At the PBE0-D3(BJ) level, the gas-phase reaction LaEtCl2 → LaCl2 + Et shows a r(La-C), leaving ligand, reactant geometry of 2.411 angstrom, a sum of Wiberg-Mayer bond orders to the leaving ligand of 0.85, a relaxed force constant of the breaking bond of 138 N/m, a net Bader charge on the leaving group in the reactant of -0.52 e and a D_e (frozen fragment geometries) of 304 kJ mol⁻¹.